DFT results

| compound | symmetry | system | functional | remark | result | experiment |
|---|---|---|---|---|---|---|
| (001) In₂Sn₇Te₁₀ surface | #123 | - | r2SCAN+rVV10 | - | surface energy σ 0.27 J m-2 | - |
| Tl₃NbS₄ | #62 | - | hybrid DFT (HSE06) | - | calculated band gap Eg 2.91 eV | Tl3NbS4 (I-43m): optical gap 2.5 eV (optical transmittance edge) |
| DyRh₂Ge₂ | #139 | - | DFT (r2SCAN) | - | ρ 9.86 g/cm³; ΔE vs. competing phases -30 meV/atom; total density of states (TDOS) at EF 0.48 per eV per atom | - |
| Ti₆TaPd₉ | #123 | - | DFT (r2SCAN) | - | E_f -0.56 eV atom⁻¹ | - |
| Mg6PdHf5Br36 | P321 | - | HSEsol | - | net spin moment 0.00 μB/atom | - |
| Ag₃AsO₄ | #218 | - | DFT (r2SCAN) | - | ρ 6.64 g/cm³; ΔE vs. competing phases 9 meV/atom; cohesive energy Ec 3.60 eV atom⁻¹ | density 6.657 g/cm³ (298 K) |
| Rb4Sc3Sb3Se8 | P-3m1 | (11-22) surface | r2SCAN+rVV10 | perhaps lowered by a distortion | surface energy σ 0.48 J m-2 | - |
| AlSi₁₀C₁₂P | #143 | - | derived from HSE06, and from the study of doping limits (r2SCAN, against HSE06's band edges) | - | energy difference between the n-type and p-type doping limits 0.99 eV | - |